Simulation summary

r²SCAN+rVV10 gives HfO₂ in the tetragonal P42/nmc structure with Lu replacing 12.5% of the cations, charge-balanced by vacancies on 3.12% of the O sites (fully relaxed, single Hf₂₈Lu₄O₆₂ SQS) (remark: the tetragonal cell is distorted, and is tetragonal only on average) an average transverse effective charge Z*_T of Lu of 3.90 e, an average transverse effective charge Z*_T of Hf of 5.22 e and an average transverse effective charge Z*_T of O of -2.61 e.

r²SCAN+rVV10 predicts that a gain peak (mostly the antisymmetric C-H stretch of CH3 bonded to N) in the infrared difference spectrum (after less before, reacting groups only, field normal to the surface, 20 cm-1 line width) of the step N-H* + HfCp(NMe2)3 → N-Hf(C5H5)(NMe2)2* + HNMe2 on β-Si3N4(0001) with 6.0 NH2 and 6.0 NH per nm² (1.5 nm² cell) (remark: not checked against measurements; the product may have lower forms) has an increase in infrared intensity per cell (equivalent single line of the same height) of 26 km/mol.

LDA gives an uncharged 180° domain wall in an NbOI2-type monolayer of NbOBr2 (at +2% strain along the metal-oxygen chain axis with the other axis held, started between two pairs of chains, two walls per 2 cells) (remark: not checked against measurements; the wall may be at a saddle, and functionals differ widely) a domain-wall energy per unit length (negative when stripes are favoured) of 0.33 meV/Å and a polar displacement ratio u_max/u_0 (peak between walls over uniform layer) of 0.99.

r²SCAN + T-matrix and Boltzmann transport predicts that a substitutional Be impurity at the Hf site (Be_Hf) in monoclinic hafnium(IV) oxide (P2₁/c, No. 14) (charge -2, Be relaxed off the site, like an interstitial beside a vacancy, no free-carrier scattering, 1e20 defects/cm³, axes a < b < c) (remark: this method missed its lab check on dopants that give free carriers; the defect's scattering is probably a little low; the host's anharmonic force constants fit less well than usual) has a lattice thermal conductivity κ_lat in the [100] direction at 300 K of 9.98 W/(m·K), a b-axis lattice thermal conductivity κ_lat at 300 K of 10.9 W/(m·K) and a lattice thermal conductivity κ_L along c* at 300 K of 8.68 W/(m·K).

LAK on r²SCAN geometries gives an O atom (neighbours Ga at 1.85 Å (which has 4 O), In at 2.21 Å (5 O), In at 2.28 Å (5 O), Zn at 2.40 Å (5 O); 3.46 Å from the defect) at an O vacancy holding two H (charge +1; as one H on metal and a hydroxyl; the missing O was bonded to 1 In and 2 Ga; nearest metals Ga at 2.0 Å, Ga at 2.2 Å, In at 2.3 Å, Zn at 2.9 Å and Zn at 3.0 Å) in amorphous InGaZnO4 (remark: a learned potential made the glass; it may ionize in a larger cell; this form is never the stable one in HSE06) a local s spin magnetization inside the PAW sphere of 0.008 electrons and a p-electron spin moment of the atom within its PAW sphere of 0.032 electrons.

RPBE on r²SCAN+rVV10 geometries gives wurtzite AlN(0001) sandwiched between short-circuited B-terminated ZrB₂(0001) electrodes (monodomain ferroelectric 8 cation layers thick, AlB₂-type ZrB₂ constrained to its in-plane lattice, abrupt interfaces) (remark: the same calculation in HSE06 missed its lab check) an electron injection barrier at the electrode from which the polarization points away of 1.76 eV, a conduction-band offset from the electrode Fermi level (P toward the interface) of 3.10 eV, a hole Schottky barrier height with polarization pointing away from the interface of 2.62 eV and a hole injection barrier at the electrode to which the polarization points of 1.28 eV.

HSE06 ΔSCF on r²SCAN+rVV10 geometries predicts that a surface Al atom (bonded to 4 O, and to N of the adsorbate; 1.7 Å below the adsorbate-free surface's top heavy atom) beside intact adsorbed SiMe3(NMe2) on a-Al₂O₃ (7.2 OH/nm²) (surface coverage 0.90 nm⁻²) (remark: its lab check passed, but had no case like this; one small patch, and a learned potential made the glass; the surface is metastable, as it has a lower form; its calibration, in a metal, may not carry over) has an Al 2p3/2 binding energy (referenced to the vacuum level of the adsorbate-free surface, calibrated to one measured line) of 79.89 eV.

CCSD(T) with measured sublimation enthalpies and rev-vdW-DF2's formation energy of the solid predicts that the reaction 15 AlH3(N(CH3)3)(g) + 2 IrF6(g) → Ir2Al9(s) + 6 AlHF2(g) + 15 N(CH3)3(g) + 39/2 H2(g) has a reaction enthalpy at 298 K of -33.71 eV.

scalar-relativistic CCSD(T) gives a neutral Ag atom interacting with a neutral La atom in vacuum (lowest electronic state found, relative to the separated-atom limit) (remark: not checked against measurements; less sure, as one determinant describes the pair poorly) an interaction energy ΔE_int at 1.5 Å of 30.46 eV, an interaction energy ΔE_int at 1.6 Å of 19.98 eV and an interaction energy ΔE_int at 1.8 Å of 8.431 eV.

r²SCAN+rVV10 predicts that one NH3 molecule in organosilicate glass (SiCOH) with two methyl groups to three Si (modelled as Si27C18O45H54) (at one cell's bottleneck, centred 1.82 Å from the nearest atom of the undisturbed glass, closest contact H to H 2.22 Å) (remark: the glass is a bond-switching model) has a jump distance of 4.2 Å, a largest net atomic displacement in the glass network on barrier crossing of 1.0 Å, a single-hop migration barrier from the shallower site (coarser settings) of 0.14 eV and a single-hop migration barrier from the deeper site (coarser settings) of 0.29 eV.

r²SCAN+rVV10 in VASP predicts that tBuOH adsorbed on bare TiN(100) (intact molecule, surface coverage 0.86 nm^-2) (remark: this method missed its lab check) has an adsorption energy (negative if bound) of -0.98 eV.

r2SCAN predicts that a substitutional Si impurity at the Ge site (Si_Ge) in hexagonal germanium(IV) oxide (charge state 0) has a ⟨q_Bader⟩ over 4 O atoms at 1.6 Å from the defect centre of -1.45 e, a ⟨q_Bader⟩ over 4 Ge atoms at 3.1 Å from the defect centre of 2.54 e, a ⟨q_Bader⟩ over 4 O atoms at 3.4 Å from the defect centre of -1.26 e, a ⟨q_Bader⟩ over 2 O atoms at 3.6 Å from the defect centre of -1.26 e and a Bader charge of one O atom 4.0 Å from the defect center of -1.26 e.